Task: estimate the r2SCAN result for AgCr4Se8Zn (F-43m) (T/K = 300).
Answer: 50% thermal conductivity accumulation frequency 33 1/cm and 90% thermal conductivity accumulation frequency 100 1/cm

Task: estimate the r2SCAN+rVV10 result for 3R-ZrCl2 (R3m) (at 300 K).
Answer: 50% thermal conductivity accumulation frequency 90 1/cm and 90% thermal conductivity accumulation frequency 146 1/cm